Simulation summary

| Compound | Symmetry | Case | Theory | Remark | Result |
|---|---|---|---|---|---|
| RbNaPtF6 | P312 | neutral H interstitial, 27-atom cell, from the pure elements | LDA | doubtful: it includes the strain energy of another functional's geometry | ΔEf -0.01 eV |
| TaW3S4Se4 | Pm | Nb substituting for W (site 3 of 3), 1 in 6 | HSEsol | - | DOS near EF (about ±0.4 eV) 0.293 states/eV per atom |
| Y₂Rh₅P₂ (yttrium rhodium phosphide) | P4/mmm | neutral rhodium vacancy defect (v_Rh) (14-fold site), periodic cell with 36 atoms | HSE06 | - | DOS near EF (about ±0.4 eV) 0.312 states/eV per atom |
| LaCuRhGe₂ (lanthanum copper rhodium germanide) | I4̄m2 | (1 0 0)-oriented surface, t_film = 4.2 Å | HSE03 | - | DOS near EF (about ±0.2 eV) 0.327 states/eV per atom |
| Cd₅HgS₂Te₄ | P3m1 | bismuth substituting for tellurium (Bi_Te) (site 4 of 4), site fraction 1/12 | LAK | doubtful: the moment doesn't fit the electron count, so bands are partly filled on this k-mesh | total spin magnetic moment of the cell 0.556 Bohr magnetons; largest local spin magnetic moment μ_spin 0.138 Bohr magnetons |
| Hf4C2SbAs | P-6m2 | - | r2SCAN | - | unit-cell edge length a 3.419 Å; lattice parameter c 13.09 Å |
| ZnInPSe | R3m | - | PBEsol | - | volume 24.1 Å3/atom |
| BaInSb | Pnma | (100) surface, 8.2 Å film | mBEEF | doubtful: it includes the strain energy of another functional's geometry | γ_surf 0.65 J/m² |